amorphous Rh2Si, melt-quenched by r2SCAN on PBEsol geometries (remark: a learned potential made the glass) -> density of states at the Fermi level 0.69 states/(eV atom), energy above the Pnma crystal 0.174 eV/atom
tantalum (space group Im-3m), freestanding 1.33-nm-diameter nanowire oriented along the [110] direction, 36 atoms per period by PBEsol + non-self-consistent spin-orbit coupling on rescaled r2SCAN geometries (remark: functionals differ widely on its moments) -> density of states at the Fermi level 1.42 states/(eV atom)
tantalum nitride (space group Fm-3m), random distribution of O on the N sublattice, defect-to-lattice-site ratio 2.9:100, corresponding to 6% of the nitrogen positions by r2SCAN on PBEsol geometries (remark: the perfect host distorts too) -> density of states at the Fermi level 0.32 states/(eV atom)
ruthenium (space group P6_3/mmc), free-standing (11-20) nanofilm (thickness 0.41 nm), 3 monolayers by PBEsol on rescaled r2SCAN geometries (remark: functionals differ widely on its moments) -> density of states at the Fermi level 1.23 states/(eV atom)
ruthenium monosilicide (space group Pm-3m), randomly distributed Ru vacancies, defect-to-lattice-site ratio 2.8:100, corresponding to 6% of the ruthenium positions by r2SCAN on PBEsol geometries -> density of states at the Fermi level 0.17 states/(eV atom)
cobalt disilicide (space group Fm-3m), random distribution of Ge on the Si sublattice, defect-to-lattice-site ratio 2.9:100, corresponding to 4% of the silicon positions by PBEsol -> density of states at the Fermi level 0.32 states/(eV atom)
Nb (space group Im-3m), free-standing 1.06 nm diameter [100] nanowire, 16 atoms per repeat by r2SCAN (remark: magnetic here, unlike the bulk, perhaps spuriously; another spin state competes) -> density of states at the Fermi level 0.849 states/(eV atom)
tantalum phosphide (space group I4_1md), freestanding 0.92-nm-diameter nanowire oriented along the [110] direction, wire stoichiometry Ta10P10, 20 atoms in the 1D unit cell by PBEsol on rescaled r2SCAN geometries -> density of states at the Fermi level 0.498 states/(eV atom)
Al1 Hf1 (space group Cmcm), disorder due to antisite defects, S_LRO = 0.00, versus 1 for the ordered crystal and 0 for random site occupancy by PBEsol (remark: the lattice partly rebuilt itself on relaxing; a cell changed shape, which a film might not allow) -> density of states at the Fermi level 0.67 states/(eV atom), per-atom energy increase over the pristine crystal 0.191 eV/atom
titanium monosilicide (space group Pnma), random distribution of Si on the Ti sublattice, defect-to-lattice-site ratio 6.2:100, corresponding to 12% of the titanium positions by r2SCAN on PBEsol geometries (remark: many defects may have changed form on relaxing) -> density of states at the Fermi level 0.42 states/(eV atom)
ruthenium aluminide (space group Pm-3m), O atoms randomly occupying interstitial sites, concentration of 2.8 per 100 host sites by PBEsol -> density of states at the Fermi level 0.75 states/(eV atom)
titanium disilicide (space group Fddd), disorder due to antisite defects, S_LRO = 0.89, versus 1 for the ordered crystal and 0 for random site occupancy by PBEsol -> density of states at the Fermi level 0.44 states/(eV atom), per-atom energy increase over the pristine crystal 0.109 eV/atom
Al1 Cu1 (space group C2/m), random distribution of Cu on the Al sublattice, defect-to-lattice-site ratio 12.0:100, corresponding to 24% of the aluminum positions by LDA on PBEsol geometries (remark: a cell changed shape, which a film might not allow) -> density of states at the Fermi level 0.26 states/(eV atom)
rhodium aluminide (space group Pm-3m), free-standing (111) nanofilm (thickness 0.77 nm), 9-atomic-layer slab with two Al-terminated surfaces by RPBE on rescaled r2SCAN geometries -> density of states at the Fermi level 0.302 states/(eV atom)
cobalt aluminide (space group Pm-3m), free-standing (111) nanofilm (thickness 3.02 nm), 37-atomic-layer slab with two Al-terminated surfaces by r2SCAN on rescaled PBEsol geometries -> density of states at the Fermi level 0.337 states/(eV atom)
copper dialuminide (space group I4/mcm), O atoms randomly occupying interstitial sites, concentration of 11.9 per 100 host sites by LDA on PBEsol geometries (remark: a cell changed shape, which a film might not allow) -> density of states at the Fermi level 0.29 states/(eV atom)